At the the study of a defect (r2SCAN, against HSE06's band edges) level, interstitial Zn in orthorhombic LaGaO3 (space group Pnma) shows an energy of formation of the defect with the Fermi energy at the gap centre, in the growth limit that favours it of 4.18 eV and an energy to form the interstitial from its elemental reservoir at a mid-gap Fermi level of 4.18 eV. At the the study of a defect (r2SCAN, against HSE06's band edges) level, Tl on Mg's site in MgF2 (space group Pa-3) shows an energy of formation of the defect with the Fermi energy at the gap centre, in the growth limit that favours it of 1.68 eV. According to the study of a defect (r2SCAN, against HSE06's band edges), the O vacancy in silver metagermanate (space group P2₁2₁2₁) has an energy of formation of the defect with the Fermi energy at the gap centre, in the growth limit that favours it of 1.65 eV. At the the study of a defect (r2SCAN, against HSE06's band edges) level, the H interstitial in Li₃N₃Re (space group P2₁/c) shows an energy of formation of the defect with the Fermi energy at the gap centre, in the growth limit that favours it of 1.10 eV and a H⁺ interstitial formation energy at the valence band edge of -0.28 eV. According to the study of a defect (r2SCAN, against HSE06's band edges), Cd on Al's site in Ga7AlAs8 (space group F-43m) has an energy of formation of the defect with the Fermi energy at the gap centre, in the growth limit that favours it of 0.35 eV and a defect formation energy at mid-gap on the lowest-energy site under the most favorable growth conditions of 0.35 eV. According to the study of a defect (r2SCAN, against HSE06's band edges, with one trapped carrier's self-interaction removed), a native Mg interstitial in AlGaMgO₄ (space group P4₁22) has an energy of formation of the defect with the Fermi energy at the gap centre, in the growth limit that favours it of 2.52 eV and an energy to form the interstitial from its elemental reservoir at a mid-gap Fermi level of 0.25 eV. According to the study of a defect (r2SCAN+rVV10, against HSE06's band edges), the Co interstitial in CuAu-ordered In₀.₅Ga₀.₅Sb has an energy of formation of the defect with the Fermi energy at the gap centre, in the growth limit that favours it of 2.02 eV and an energy to form the interstitial from its elemental reservoir at a mid-gap Fermi level of 1.86 eV. According to the study of a defect (r2SCAN+rVV10, against HSE06's band edges, with one trapped carrier's self-interaction removed), the Na interstitial in BaS₃Sn₂ (space group P2₁/m) has an energy of formation of the defect with the Fermi energy at the gap centre, in the growth limit that favours it of 1.14 eV and an energy to form the interstitial from its elemental reservoir at a mid-gap Fermi level of -0.37 eV. At the the study of a defect (r2SCAN, against HSE06's band edges) level, the Zn interstitial in Hf₂N₂O (space group P1) shows an energy of formation of the defect with the Fermi energy at the gap centre, in the growth limit that favours it of 2.31 eV and an energy to form the interstitial from its elemental reservoir at a mid-gap Fermi level of 2.31 eV. At the the study of a defect (r2SCAN, against HSE06's band edges) level, Rh replacing vanadium in BaO₂₁V₈ (space group P1̄) shows an energy of formation of the defect with the Fermi energy at the gap centre, in the growth limit that favours it of 1.81 eV. According to the study of a defect (r2SCAN, against HSE06's band edges), the Li interstitial in BaMgO₂ (space group P3₁21) has an energy of formation of the defect with the Fermi energy at the gap centre, in the growth limit that favours it of -0.47 eV and an energy to form the interstitial from its elemental reservoir at a mid-gap Fermi level of -0.71 eV. At the the study of a defect (r2SCAN, against HSE06's band edges) level, Al on Ge's site in pyrite-type GeN2 (space group Pa-3) shows an energy of formation of the defect with the Fermi energy at the gap centre, in the growth limit that favours it of -0.92 eV.